## Al5MoSc2 in I4mm, no. 107, keeping the Sc2MoGa5 lattice
MS-PBEl results
computed Eg: 0.0 eV

## Ru2AlGa in P4/mmm
PET-OMat-S (machine-learned potential) results
enthalpy of formation: -0.4 eV/atom

## Al4BSb5 in R3m
r²SCAN results
remark: without LO-TO splitting
highest-frequency Γ mode without LO–TO splitting: 542 cm^-1

## AgTi4 in I4/mmm
r²SCAN+rVV10 results
average DOS within approximately ±0.2 eV of the Fermi level: 1.202 states/eV per atom

## GeSnTe3 in P-31m, no. 162
HSE12 results
average DOS within approximately ±0.4 eV of the Fermi level: 0.262 states/eV per atom

## AlKS2 in I-42d, no. 122, keeping the KAlSe2 lattice
PBEsol results
computed Eg: 3.0 eV

## As2Ba3Br3PSr3 in Cm, no. 8
PBEsol+D3(BJ) results
energy relative to the composition-weighted average of BaSrPBr and BaSrAsBr in their R3m forms: 0.560 meV per atom

## Sc2O2Se in P-3m1, -3% uniaxial strain along [0001]
r²SCAN results
mean ε_trans: 0.894 %

## Ti3RePd2 in P4/mmm
r²SCAN results
remark: without LO-TO splitting
highest-frequency Γ mode without LO–TO splitting: 306 cm^-1

## Cu (copper)
r²SCAN results
electrical resistivity at 300 K: 2 μΩ cm
experiment: resistivity 1.69 μΩ cm (293 K, pure)

## Ge2SnTa in Pmc2_1, no. 26
HSE12 results
computed Eg: 0.0 eV

## AgS4Sr2Y in P2/m, no. 10
r²SCAN results
cell volume per atom: 24 Å^3/atom